We ran PBE0-D3(BJ)//ωB97X-D3(BJ) on the gas-phase dissociation Zr(GeH3)(NMe2)3 → Zr(NMe2)3 + GeH3 (remark: not checked against measurements) and found that its ΔE_diss(0 K) is 2.88 eV.
We ran PBEsol ΔSCF on r²SCAN+rVV10 geometries on a Si atom (in a molecule with no bond to the surface; bonded to 4 C) of intact adsorbed SiMe4 on bare amorphous InGaZnO4 (coverage 0.86 per nm²) (remark: not checked against measurements; one small patch, and a learned potential made the glass) and found that its core-level Si 2p3/2 binding-energy shift (relative to Si bonded to 4 C in gaseous SiMe4) is 0.38 eV.
When the gas-phase dissociative electron attachment e⁻ + Fe(iPr-amd)2 → Fe(iPr-amd)⁻ + iPr-amd (iPr-amd: N,N'-diisopropylacetamidinato) is calculated with ωB97M-V//ωB97X-D3(BJ) (remark: not checked against measurements), the thermodynamic threshold energy at 0 K is 3.86 eV.
We ran DD-r²SCAN on a vacancy of Si next to interstitial H in alpha-quartz SiO2 in P3221 (net spin 1 μB at charge 0 and 0 μB at charge -1, in a metastable form at charge 0 and -1) (remark: such values missed their lab check) and found that its Eem^vert (e⁻ capture, initial q = 0) is 4.07 eV, its vertical photoionization energy for electron emission from charge state -1 is 7.47 eV, its Eem^vert (h⁺ capture, initial q = -1) is 3.12 eV and its vertical optical transition energy for hole ionization at q = 0 is 6.51 eV.
When the reaction 1/2 [ScCl3]2(g) + 4 SiH3N(CH3)2(g) → ScSi(s) + 4 CH3NCH2(g) + 3 SiH3Cl(g) + 7/2 H2(g) is calculated with RPBE//rev-vdW-DF2 (remark: this method missed its lab check, putting depositions too far uphill), the reaction energy (electronic) is 6.27 eV, the ΔG at 200 °C with each gas at 1 bar is 1.78 eV, the ΔG at 300 °C with each gas at 1 bar is 1.02 eV and the ΔG at 400 °C with each gas at 1 bar is 0.24 eV.
We ran r²SCAN on HSE06 geometries on Al on C's site next to B on C's site in C in Fd-3m (charge +1, spin 1/2, about Cs symmetry, nucleus: C with 3 C at 1.50 to 1.52 Å and 1 Al at 1.80 Å, 2.88 Å from the atom with the most spin, mean of 2 alike) (remark: probably depends on the cell's size; in a test radical the isotropic part was over 25% off the all-electron value) and found that its isotropic ¹³C hyperfine coupling constant is 6.10 MHz and its anisotropic ¹³C HFC A_aniso (A∥ = A_iso + 2A_aniso) is 5.78 MHz.
When substitutional Te on the O site (Te_O) in zinc oxide (ZnO) (μ_tot(q = +6) = 0 μB, μ_tot(q = +5) = 1 μB) is calculated with HISS (remark: the same atoms are lower as another defect; it has rearranged away from the named sites; one charge is never the lowest (negative U); an unsure charge correction), the configuration coordinate displacement ΔQ for the +6/+5 transition is 14.20 amu^½ Å and the largest shift in atomic position between the relaxed +6 and +5 charge states is 0.97 Å.
When polar orthorhombic (Pca21) Hf0.5Zr0.5O2 with Al on 12.5% of the cation sites and W on 6.25% of the cation sites (stress-free, one quasi-random Hf13Zr13Al4W2O64 cell, uniform polarization reversal with oxygen crossing the cation planes, through Pbcm) is calculated with r²SCAN+rVV10, the volume per cation at the transition state is 31.89 Å3 and the calculated electronic band gap (at the transition state) is 2.24 eV.
When the gas-phase protonolysis MoOCl3 + (CH3)3CNH2 → MoO((CH3)3CNH)Cl2 + HCl is calculated with PBE0-D3(BJ)//ωB97X-D3(BJ) (remark: the same calculation in ωB97M-V missed its lab check on activation energies), the activation enthalpy ΔH‡ at 298 K for the doublet pathway from isolated reactants is 10.7 kJ mol⁻¹.
We ran optB88-vdW on rev-vdW-DF2 geometries on an ordered monolayer of the thiol C7H8S (R-SH → RS* + H*, R = benzyl, H* on a surface anion) on bare rutile SnO2(110) (2.33 molecules per nm², 1 per cell) (remark: this kind of calculation missed its lab check; sensitive to the slab's thickness; such changes were mostly too negative) and found that its ΔΦ (vacuum level shift, no band bending) is -0.93 eV.
We ran rev-vdW-DF2 on gaseous Au2(C10H17N2)2 (C10H17N2 has SMILES CC1(C)CC2CC(C)(C)[N-]C2=N1) (from the crystal with space group Pbca, 4 formula units per primitive cell) and found that its lowest harmonic vibrational frequency is 22 cm⁻¹.
When an O atom (bonded to 2 In, 1 Ga and 1 Zn at 1.92 to 2.36 Å) in amorphous oxide with a metal composition of In:Ga:Zn = 2:3:1 (quenched sample no. 6, free of defects) is calculated with HSE06 on r²SCAN geometries (remark: such values missed their lab check; a learned potential made the glass; the sign means little, as η is near 1), the ¹⁷O quadrupole coupling constant (C_Q) is 1.31 MHz.
We ran DFT (LDA) on the polar Pca2₁ phase of HfO2 with 12.5 cat.% Sc and compensating vacancies on 3.12% of O sites (in-plane cell vectors of the polar phase's (111) plane scaled by +2% biaxial strain, own orientation of lowest energy, one special quasi-random Hf28Sc4O62 cell) (remark: not checked against measurements) and found that its smallest of the three pseudocubic lattice parameters is 5.018 Å, its intermediate pseudocubic lattice parameter is 5.046 Å and its largest of the three pseudocubic cell lengths is 5.191 Å.
We ran ωB97X-D3(BJ) on the association complex formed by ReF6 and TiCl4 in the gas phase before they exchange ligands to yield ReClF5 and TiCl3F (doublet state) and found that its d(Ti–F) for the bond formed by the reaction is 3.28 Å and its MBO of the Ti–F bond that forms in the reaction is 0.00.
When the band of the antisymmetric Si-H stretch of SiH3 bonded to Si (4 modes per cell) at the reacting site after the step Si2H6(g) → SiH3* + SiH3* (at an adatom and the nearest rest atom (bare Si and bare Si)) on adsorbate-free Si(111)-2×2 surface with adatoms (1.5 nm² surface cell) is calculated with r²SCAN+rVV10 (remark: not checked against measurements; the product may have lower forms), the infrared intensity per cell for polarization perpendicular to the surface is 1.5 km/mol.
We ran ωB97M-V without VV10//ωB97X-D3(BJ) on gaseous CoCp(PMe3) (name: (cyclopentadienyl)(trimethylphosphine)cobalt) (remark: not checked against measurements) and found that its isotropic static electronic polarizability is 22.0 Å3.